{"formula": "monoclinic HfO2", "sg": "P21/c", "case": "In on Hf's site next to N on O's site", "xc": "DFT-HSE06", "binding energy for E_F = E_v + E_g/2 (isolated defects minus complex) [eV]": -0.21, "binding energy for n-type limit, E_F = E_c (isolated defects minus complex) [eV]": -0.21, "binding energy for neutral defects (isolated defects minus complex) [eV]": 1.70}